Simulation summary

At the LDA level, FeGa (Pm-3m) shows a DOS near EF (about ±0.2 eV) of 1.136 states/eV per atom, an average electron speed at the Fermi level of 2.940 10⁵ m/s, a spin polarization ratio near the Fermi energy of -67.48 % and a max. atomic spin moment ms of 0.622 μB.
According to RPBE, rock salt hafnium monocarbide (Fm3̄m) (ε_biax = -2.4% in the (001) plane) has a DOS near EF (about ±0.2 eV) of 0.140 states/eV per atom, a strain energy per atom of 28.17 meV atom⁻¹ and an average of the two in-plane principal stresses (tension taken as positive) of -15.12 GPa.
At the RPBE level, Heusler MnRh₂Sn (Fm3̄m) shows a DOS near EF (about ±0.2 eV) of 0.472 states/eV per atom, an average electron speed at the Fermi level of 4.285 10⁵ m/s, a spin polarization ratio near the Fermi energy of 11.40 % and a max. atomic spin moment ms of 3.779 μB.
At the rev-vdW-DF2 level, monoclinic SnTe₄Zr (P2/m) (remark: doubtful) shows a DOS near EF (about ±0.2 eV) of 0.481 states/eV per atom.
At the WC level, orthorhombic Ge₂NiPt (Pmc2₁) shows a DOS near EF (about ±0.2 eV) of 0.284 states/eV per atom.
At the r2SCAN level, rhombohedral CSi₆Sn (R3m) (ε_biax = +0.5% in the (0001) plane) shows a DOS near EF (about ±0.2 eV) of 0.056 states/eV per atom.
According to PBEsol, CoNiCu (P3m1) has a DOS near EF (about ±0.2 eV) of 1.115 states/eV per atom, an average electron speed at the Fermi level of 2.955 10⁵ m/s, a spin polarization ratio near the Fermi energy of -68.55 % and a max. atomic spin moment ms of 1.646 μB.
At the GFN1-xTB (tight binding) level, a sheet of NbWMo2S5Se3 (-1% biaxial strain in its plane) shows a DOS near EF (about ±0.2 eV) of 0.587 states/eV per atom, a strain energy per atom of 1.897 meV atom⁻¹ and an average in-plane stress (tensile positive) of -0.975 N/m.
According to PBEsol, rhombohedral CHf₂N (R3̄m) (ε_biax = -3% in the (0001) plane) has a DOS near EF (about ±0.2 eV) of 0.227 states/eV per atom, an average electron speed at the Fermi level of 8.952 10⁵ m/s and an average of the two in-plane principal stresses (tension taken as positive) of -18.80 GPa.
According to PBE, orthorhombic CoMn₃Ni₄ (Cmmm) (ε_biax = -0.8% in the (001) plane) (remark: doubtful) has a DOS near EF (about ±0.2 eV) of 0.876 states/eV per atom and a spin polarization ratio near the Fermi energy of -32.82 %.
According to LDA (VWN), B2 CoTi (remark: doubtful) has a DOS near EF (about ±0.2 eV) of 1.389 states/eV per atom and an average electron speed at the Fermi level of 3.184 10⁵ m/s.
At the LAK level, orthorhombic CHf₂N₂Nb (Imm2) shows a DOS near EF (about ±0.2 eV) of 0.281 states/eV per atom.
According to r2SCAN, tetragonal NbRu has a DOS near EF (about ±0.2 eV) of 1.066 states/eV per atom and an average electron speed at the Fermi level of 4.985 10⁵ m/s.
At the r2SCAN+rVV10 level, rhombohedral Mo₄Se₃ (R3̄m) shows a DOS near EF (about ±0.2 eV) of 0.585 states/eV per atom.
According to r2SCAN, tetragonal Ge₂Hf₃ (P4/mbm) has a DOS near EF (about ±0.2 eV) of 0.595 states/eV per atom.
According to revPBE, orthorhombic Fe₂Mn (Cmmm) (ε_biax = +1.5% in the (001) plane, all other strains zero) has a DOS near EF (about ±0.2 eV) of 1.080 states/eV per atom, a spin polarization ratio near the Fermi energy of 53.28 % and a max. atomic spin moment ms of 2.387 μB.